First-principles data

Calculations on CaSn3Cl8 (R-3m) with r2SCAN+rVV10 yield a computed minimum vertical gap between the valence and conduction bands of 3.17 eV and a computed band gap with SOC of 2.71 eV.
Calculations on O8 Sr6 U1 (Fm-3m, cubic) with HSE yield a computed minimum vertical gap between the valence and conduction bands of 1.92 eV.
Calculations on Gd1 O4 Rb2 Y1 (P-3m1, trigonal) with HSE yield a computed minimum vertical gap between the valence and conduction bands of 5.20 eV.
With HSE, we obtain for K2 Te4 Ti1 U1 (P2/m, monoclinic) a computed minimum vertical gap between the valence and conduction bands of 0.83 eV.
Calculations on C9H8O4 (P-1, triclinic) with HSE yield a computed minimum vertical gap between the valence and conduction bands of 4.68 eV and a computed band gap with SOC of 4.68 eV.
With HSE, we obtain for Al1 Au1 Te2 (Ibam, orthorhombic) a computed minimum vertical gap between the valence and conduction bands of 1.41 eV, a computed band gap with SOC of 1.34 eV and a computed direct gap E_g,dir with spin-orbit coupling included of 1.34 eV.
With HSE, we obtain for Cu1 Li1 Np1 S3 (Cmcm, orthorhombic) a computed minimum vertical gap between the valence and conduction bands of 2.03 eV.
Calculations on Ba2CmIrO6 (Fm-3m, cubic) with HSE yield a computed minimum vertical gap between the valence and conduction bands of 1.15 eV.
Calculations on cubic Li3Bi with HSE yield a computed minimum vertical gap between the valence and conduction bands of 1.56 eV, a computed band gap with SOC of 0.20 eV and a computed direct gap E_g,dir with spin-orbit coupling included of 0.97 eV. As measured, Li3Bi (Fm-3m) has a band gap of 0.7 eV (thermal gap).
Calculations on C10H18CaCl2N2O4 (P2_1/c, monoclinic) with r2SCAN+rVV10 yield a computed minimum vertical gap between the valence and conduction bands of 5.51 eV.
With HSE, we obtain for B12 Cl1 Fr3 H12 (R-3m, rhombohedral) a computed minimum vertical gap between the valence and conduction bands of 6.01 eV, a computed band gap with SOC of 5.96 eV and a computed direct gap E_g,dir with spin-orbit coupling included of 5.96 eV.
Calculations on K2Be2SnF8 (R-3m) with HSE yield a computed minimum vertical gap between the valence and conduction bands of 6.03 eV, a computed band gap with SOC of 5.88 eV and a computed direct gap E_g,dir with spin-orbit coupling included of 5.96 eV.